First-principles data

Mn2NiAuSb2 (R3m, No. 160) / LAK / density of states within about 0.2 eV of the Fermi level 0.192 states/eV per atom / spin polarisation near the Fermi level 76.52 % / largest spin moment on one atom 4.240 μB
Mn3Co3Sn2 (Amm2, No. 38), -2% biaxial strain in the (001) plane / DFT-PBEsol / density of states within about 0.2 eV of the Fermi level 1.231 states/eV per atom / spin polarisation near the Fermi level -32.59 % / largest spin moment on one atom 2.256 μB